Calculated properties

gaseous Ta(SH)3, name: tris(sulfanyl)tantalum | ωB97M-V//ωB97X-D3(BJ) | Ta-centred 5d character of the orbital holding the additional electron in the structurally rearranged anion 80 % | S-centred 3p character of the orbital holding the additional electron in the structurally rearranged anion 8 % | H-centred 1s character of the orbital holding the additional electron in the structurally rearranged anion 4 % | portion of the attached electron's MO in the rearranged anion not spanned by the occupied free-atom shells 4 % | √⟨r²⟩ for the orbital holding the added electron in the rearranged anion 1.6 angstrom